HSE06 hybrid DFT predicts that a calcium–zinc defect pair (Ca_Ga–Zn_Ga) in wurtzite gallium(III) nitride (charge -1, spin 1/2, about Cs symmetry, nucleus: Ga with 4 N at 1.94 to 1.95 Å, 3.35 Å from the atom with the most spin) (remark: the isotropic part lacks core polarization) has a ⁶⁹Ga principal hyperfine coupling constant (smallest in magnitude) of -7.06 MHz, a middle principal value of A(⁶⁹Ga) by magnitude of -8.31 MHz and a gallium-69 hyperfine parameter along the principal axis of strongest coupling of -8.75 MHz.